rev-vdW-DF2 gives the reaction Zr(CH3)2Cp2(g) + 2 SiH4(g) → ZrSi2(s) + 6 C2H4(g) (remark: this method missed its lab check, putting depositions too far uphill) a reaction energy without zero-point or thermal corrections of 0.80 eV, a Δ<sub>r</sub>G at 200 °C, p<sub>i</sub> = 1 bar for every gas of -1.13 eV, a Δ<sub>r</sub>G at 300 °C, p<sub>i</sub> = 1 bar for every gas of -1.61 eV and a Δ<sub>r</sub>G at 400 °C, p<sub>i</sub> = 1 bar for every gas of -2.07 eV.

rev-vdW-DF2 gives the reaction 2 Ni(tmeda)Cl2(g) + 13/3 Al(CH3)3(g) → Ni2Al3(s) + 4/3 AlCl3(g) + 2 tmeda(g) + 13/4 C2H4(g) + 13/2 CH4(g) (tmeda: tetramethylethylenediamine) (remark: this method missed its lab check, putting depositions too far uphill) a reaction energy without zero-point or thermal corrections of -6.89 eV, a Δ<sub>r</sub>G at 200 °C, p<sub>i</sub> = 1 bar for every gas of -10.34 eV, a Δ<sub>r</sub>G at 300 °C, p<sub>i</sub> = 1 bar for every gas of -11.02 eV and a Δ<sub>r</sub>G at 400 °C, p<sub>i</sub> = 1 bar for every gas of -11.68 eV.